Computed values

We ran DFT-r2SCAN on Al₃MnGe (Pmm2) and found that its largest site-resolved magnetic moment is 3.08 Bohr magnetons, its volume magnetization μ_0M is 0.00 T, its absolute spin polarisation at the Fermi level is 0.00 % and its E(lowest non-FM order) − E(FM) is -77 meV per magnetic atom.
We ran DFT-r2SCAN on Al₈Fe₄La (P1) (remark: the magnetic order is undecided) and found that its largest site-resolved magnetic moment is 2.92 Bohr magnetons, its volume magnetization μ_0M is 0.00 T, its absolute spin polarisation at the Fermi level is 0.00 % and its E(lowest non-FM order) − E(FM) is -5 meV per magnetic atom.
We ran DFT-r2SCAN on FeSi3 (P-1) (remark: the magnetic order is undecided) and found that its largest site-resolved magnetic moment is 0.71 Bohr magnetons, its volume magnetization μ_0M is 0.04 T, its absolute spin polarisation at the Fermi level is 45 % and its E(lowest non-FM order) − E(FM) is -1 meV per magnetic atom.
When Fe₅Mn₄ (I4/mmm) is calculated with DFT-r2SCAN, the largest site-resolved magnetic moment is 3.41 Bohr magnetons, the volume magnetization μ_0M is 1.33 T, the absolute spin polarisation at the Fermi level is 28 % and the E(lowest non-FM order) − E(FM) is -91 meV per magnetic atom.